Calculated properties

According to r2SCAN molecular dynamics, one impact of a neutral 14.3 eV Xe atom on clean (111) surface of platinum (polar angle of incidence 45°, impact parameters of 1.17 Å and 1.94 Å with respect to two first-layer Pt atoms, surface temperature 0 K, depth counted downward from the top host atom) (remark: one trajectory, not a mean) has a kinetic energy of the substrate at t = 84.3 fs of 1.32 eV, a kinetic energy of the substrate at t = 92.6 fs of 3.50 eV, a kinetic energy of the substrate at t = 134.2 fs of 3.09 eV, a kinetic energy of the substrate at t = 173.5 fs of 2.57 eV, a kinetic energy of the substrate at t = 232 fs of 2.06 eV and a kinetic energy of the substrate at t = 271.1 fs of 2.24 eV.

At the r2SCAN molecular dynamics level, one impact of a neutral 15 eV He atom on clean (100) surface of tungsten (normal incidence, impact parameters 1.16 and 1.63 Å to two top-layer W atoms, slab at 0 K, depth measured from the topmost host atom, positive inward) (remark: one trajectory, not a mean) shows a kinetic energy of the substrate at t = 0.5 fs of 0.00 eV, a kinetic energy of the substrate at t = 2.9 fs of 0.00 eV, a kinetic energy of the substrate at t = 5.3 fs of 0.00 eV, a kinetic energy of the substrate at t = 7.8 fs of 0.00 eV, a kinetic energy of the substrate at t = 10.5 fs of 0.02 eV and a kinetic energy of the substrate at t = 13.9 fs of 0.22 eV.